Within r²SCAN+rVV10, the reaction MoO2Cl2 → MoO2Cl* + Cl* on clean (110) facet of Cu (1.08 nm² supercell) (remark: not checked against measurements; a structure isn't fully relaxed) is found to have an energy of the adsorbed products relative to the separated reactants, with surface annealing of -3.12 eV.

The reaction [C8H17S]* + Ru(EtCp)2 → EtCp* + [C8H17S]Ru(EtCp) (Ru(EtCp)2 = bis(ethylcyclopentadienyl)ruthenium) at a full inhibitor layer of 1-octanethiol (bound by OctSH → C8H17S* + ½ H2; 5.6 per nm²) on bare TiN(100) surface (1.78 nm² supercell) was studied in rev-vdW-DF2//r²SCAN+rVV10 (remark: not checked against measurements; from a constrained structure, not a true saddle), where its E_TS − E(separated reactants) equals 13.03 eV.

Within transition-state theory on HSE06-D3(BJ)//r²SCAN+rVV10, trihydrido(trimethylamine)aluminium adsorbed on a full inhibitor layer of (dimethylamino)trimethylsilane (bound by SiMe3(NMe2) + H* → SiC3H9* + C2H7N; 0.7 per nm²) on methylated a-SiO2 representing SiOCH, with surface densities of 2.8 nm⁻² for Si-CH3 and 1.4 nm⁻² for OH (1.45 nm² surface unit cell, gas-phase pressure of 10 Pa) (remark: not checked against measurements; one patch of a glass that a learned potential made; the slab may have a lower form; with estimated vibrations) is found to have a log₁₀ of the equilibrium fractional surface coverage of the undissociated molecule at 250 °C, reactions excluded of -7.4.

Within optB88-vdW//r²SCAN+rVV10, Mo(C6H6)2 adsorbed on a full inhibitor layer of acetylacetone (enol) (bound by Hacac + NH2* → C5H7O2* + NH3; 3.4 per nm²), less one molecule per cell, on amorphous Si3N4 film surface with NH2 and NH site densities of 4.3 and 4.3 nm⁻², respectively (1.16 nm² supercell) (remark: not checked against measurements; a structure isn't fully relaxed; one patch of a glass that a learned potential made; the slab has a lower form) is found to have a molecular adsorption energy (negative if bound) of -0.91 eV.

The reaction Hf(NMe2)4 → Hf(NMe2)3* + NMe2* (Hf(NMe2)4 = tetrakis(dimethylamido)hafnium) at a full inhibitor layer of pentanenitrile (bound by BuCN → C5H8N* + ½ H2; 2.7 per nm²) on clean (110) facet of W (1.48 nm² surface unit cell, gas-phase pressure of 10 Pa) was studied in transition-state theory on optB88-vdW//r²SCAN+rVV10 (remark: not checked against measurements; the product can fall back, so it assumes a further step that takes 1 s; with estimated vibrations), where its log10 of the net rate per site in s⁻¹ at 150 °C, for this reaction in the absence of competing ones equals -22.6, its log10 of the net rate per site in s⁻¹ at 250 °C, for this reaction in the absence of competing ones equals -22.1 and its log10 of the net rate per site in s⁻¹ at 350 °C, for this reaction in the absence of competing ones equals -21.7.

Within rev-vdW-DF2//r²SCAN+rVV10, the reaction Si-H* + RuCp2 → Si-Ru(C5H5)* + CpH (RuCp2 = bis(cyclopentadienyl)ruthenium) on dimerized Si(100)-(2×1) slab bearing one NH2 per dimer along one side of the row and one H per dimer along the other (1.18 nm² supercell) (remark: not checked against measurements) is found to have an adsorbed-product state energy with respect to the isolated reactants of 1.37 eV, a ΔE_rxn (separated reactants → separated products) of 1.69 eV, a ΔE_rxn (separated reactants → separated products, surface annealed) of 1.57 eV and a gaseous product desorption energy of 0.32 eV.

Within optB88-vdW//r²SCAN+rVV10, the reaction O-H* + Si3H8 → O-SiH2(SiH3)* + SiH4 on a-HfO2 slab with 6.7 surface OH per nm² (1.19 nm² supercell) (remark: r2SCAN+rVV10 missed its lab check on barriers; one patch of a glass that a learned potential made) is found to have a ΔE‡ (from the adsorbed state) of 1.25 eV and an E_TS − E(separated reactants) of 0.37 eV.

The reaction Ni(dmap)2 → C10H23N2NiO2* + H* (by C-H scission; Ni(dmap)2 = bis(1-dimethylamino-2-propoxo)nickel) on clean (0001) facet of Ru (1.57 nm² supercell) was studied in r²SCAN+rVV10 (remark: this method missed its lab check on barriers; the adsorbed molecule has a nearly broken bond), where its ΔE‡ (from the adsorbed state) equals 0.50 eV.

The reaction Si-H* + MoF6 → Si-MoF5* + HF on 4H-SiC(0001) slab with every top-layer silicon atom terminated by one hydrogen atom (0.98 nm² supercell) was studied in r²SCAN+rVV10 (remark: its electronic state is in doubt; on the hexagonally stacked one of this polytype's two terraces), where its d_TS(H–F) of the bond formed in the reaction equals 0.99 Å, its d_TS(Mo–Si) of the bond formed in the reaction equals 3.64 Å, its d_TS(Si–H) of the bond cleaved in the reaction equals 2.28 Å and its lower limit of the transition-state imaginary frequency equals 32 cm-1.

Within transition-state theory on rev-vdW-DF2//r²SCAN+rVV10, the reaction Ru(EtCp)2 → C14H17Ru* + H* (by C-H scission; Ru(EtCp)2 = bis(ethylcyclopentadienyl)ruthenium) at a full inhibitor layer of butanethiol (bound by BuSH → C4H9S* + ½ H2; 7.0 per nm²), less one molecule per cell, on clean (111) facet of Rh (0.99 nm² surface unit cell, gas-phase pressure of 10 Pa) (remark: not checked against measurements; a higher saddle may lie on the way; its electronic state is in doubt; r2SCAN+rVV10's magnetism here may be an artefact; the reference layer relaxed to a lower form; with estimated vibrations) is found to have an Arrhenius activation energy E_a with the adsorbed state as initial state, T = 250 °C of 3.78 eV, a decadic logarithm of the rate coefficient in s⁻¹ for reaction out of the adsorbed state at 250 °C of -23.4, a lg(k_rev/s⁻¹), T = 250 °C of 9.7 and a log10 of the reactive sticking coefficient at 250 °C of -36.7.

Within transition-state theory on rev-vdW-DF2//r²SCAN+rVV10, MoCl5 adsorbed on a full inhibitor layer of bis(dimethylamino)dimethylsilane (bound by SiMe2(NMe2)2 → SiC4H12N* + C2H6N*; 1.3 per nm²) on bare C54-TiSi2(001) (1.57 nm² cell, gas at 10 Pa) (remark: not checked against measurements; the inhibitors move aside, over an unknown barrier; the slab has a lower form; with estimated vibrations) is found to have a log₁₀ of the equilibrium fractional surface coverage of the undissociated molecule at 400 °C, reactions excluded of 0.0.

The reaction [C4H9O3P]H* + MoO2Cl2 → [C4H9O3P]MoOCl2(OH)* at a full inhibitor layer of butylphosphonic acid (bound by BuPO3H2 → PC4H10O3* + ½ H2; 5.4 per nm²) on clean (0001) facet of Co (1.47 nm² surface unit cell, gas-phase pressure of 10 Pa) was studied in transition-state theory on optB88-vdW//r²SCAN+rVV10 (remark: not checked against measurements; a higher saddle may lie on the way; an unconfirmed saddle; the product can fall back, so it assumes a further step that takes 1 s; with estimated vibrations), where its log10 of the net rate per site in s⁻¹ at 250 °C, for this reaction in the absence of competing ones equals -35.1, its log10 of the net rate per site in s⁻¹ at 400 °C, for this reaction in the absence of competing ones equals -30.3 and its log10 of the net rate per site in s⁻¹ at 550 °C, for this reaction in the absence of competing ones equals -27.2.